First-principles data

With r2SCAN, we obtain for BeB10C4 (C2, No. 5) a density ρ of 2.59 g/cc, an energy relative to the most stable decomposition products of 131 meV atom⁻¹ and a cohesive energy per atom of 6.42 eV/atom.